Calculated properties

* calcite-type SrCO3 (R-3c): r2SCAN meta-GGA magnetic moment per atom 0.00 μ_B/atom
* Y₂Ni₃Ge₃Si₂ (C2): r2SCAN meta-GGA magnetic moment per atom 0.00 μ_B/atom
* BaThTa₂O₈ (I4̄): r2SCAN meta-GGA magnetic moment per atom 0.00 μ_B/atom
* Sc₂Rh (I4/mcm): r2SCAN meta-GGA magnetic moment per atom 0.00 μ_B/atom
* NiBr₂ (R3̄m): DFT (PBE) magnetic moment per atom 0.00 μ_B/atom
* Co₃O₅Cl (P31m): r2SCAN+rVV10 magnetic moment per atom 0.00 μ_B/atom
* Cs₂Li₂PbO₄ (C2/m): r2SCAN meta-GGA magnetic moment per atom 0.00 μ_B/atom
* LiFe₅O₈ (P1): r2SCAN meta-GGA magnetic moment per atom 0.00 μ_B/atom [experimental value: Li0.5Fe2.5O4 (alloy, spinel): saturation moment per atom 0.357 μB]
* KBe₂Br₂F₃ (P321): HSE06 hybrid DFT magnetic moment per atom 0.00 μ_B/atom
* Na₄FeI₆F (F4̄3m): r2SCAN+U magnetic moment per atom 0.00 μ_B/atom
* Mg₂Ta₂Os₃Pt (P4₂/mcm): DFT (PBE) magnetic moment per atom 0.00 μ_B/atom
* CsNaS (Pnma): HSE06 hybrid DFT magnetic moment per atom 0.00 μ_B/atom